DFT results

We ran r2SCAN with semicore states on the 84 O atoms in a-Ga-Zn-O (cation ratio Ga:Zn = 1:2) (quenched structure 1, no defects) (remark: such values missed their lab check; a learned potential made the glass) and found that its average magnitude of the ¹⁷O quadrupole coupling constant C_Q over all O atoms is 3.60 MHz, its mean abs(C_Q) of ¹⁷O (40 sites, O–metal CN = 3) is 4.60 MHz and its mean abs(C_Q) of ¹⁷O (44 sites, O–metal CN = 4) is 2.69 MHz.
We ran GGA-PBEsol on o-zirconium ruthenium phosphide (after r2SCAN structural relaxation, unit cell with b < a < c) and found that its ρλ along the a axis at constant λ is 21.0 ×10⁻¹⁶ Ω m², its b-axis ρ₀λ figure of merit in the constant-mean-free-path approximation is 17.9 ×10⁻¹⁶ Ω m², its product of bulk resistivity and electron mean free path for current along c, with constant mean free path is 14.0 ×10⁻¹⁶ Ω m² and its resistivity × mean free path (constant MFP, based on direction-averaged conductivity) is 17.1 ×10⁻¹⁶ Ω m².
When the gas-phase dissociative ionization e⁻ + Hthd → (CH3)2CC(OH)CHC(O)C(CH3)3⁺ (rearranged) + CH3 + 2 e⁻ (parent molecule: 2,2,6,6-tetramethyl-3,5-heptanedione (enol)) is calculated with PBE0-D3(BJ)//ωB97X-D3(BJ), the thermochemical onset at 0 K is 8.72 eV.
We ran PBE0-D3(BJ)//ωB97X-D3(BJ) on an intermediate of the gas-phase reaction Ru(C2H5)Cp(CO)2 + Si(NH2)4 → Ru(NH2)Cp(CO)2 + Si(NH2)3(CH2CH3) (singlet, with both the old and the new bonds, off the path; second reactant: a molecular model of an amino group; surface modeled: silicon nitride) (remark: not checked against measurements) and found that its ΔH(298 K) relative to separated reactants is 139.7 kJ/mol.
When an O atom (bonded to 3 In; 3.67 Å from the defect) at an O vacancy (charge +2; the missing O was bonded to 2 In and 1 Ga; nearest metals Ga at 2.4 Å, In at 2.5 Å, In at 2.5 Å, Ga at 3.0 Å and Zn at 3.1 Å) in amorphous InGaZnO$_4$ is calculated with HSE06 on r2SCAN geometries (remark: such values missed their lab check; a learned potential made the glass), the oxygen-17 quadrupolar coupling C_Q is 4.58 MHz.
When a two-atom system of uncharged S and Ag in free space (for the lowest-energy unrestricted determinant found) is calculated with scalar-relativistic r2SCAN, the N↑ − N↓ at 0.6 Å separation is 1, the N↑ − N↓ at 0.7 Å separation is 1, the N↑ − N↓ at 0.8 Å separation is 1, the N↑ − N↓ at 0.9 Å separation is 1, the N↑ − N↓ at 1 Å separation is 1 and the N↑ − N↓ at 1.1 Å separation is 1.
When the gas-phase reaction SnH2F2 → SnHF2 + H is calculated with a collision-limit estimate on ωB97M-V//PBE0-D3(BJ) (remark: not checked against measurements), the log10(k∞,max/s⁻¹) at 200 °C is -16.6, the log10(k∞,max/s⁻¹) at 300 °C is -10.8 and the log10(k∞,max/s⁻¹) at 400 °C is -6.6.
We ran a collision-limit estimate on ωB97M(2)//PBE0-D3(BJ) on the gas-phase reaction SnCl4(SMe2) → SnCl4 + Me2S (remark: not checked against measurements; at the collision or kT/h limit) and found that its log10(k∞,max/s⁻¹) at 300 °C is 13.1.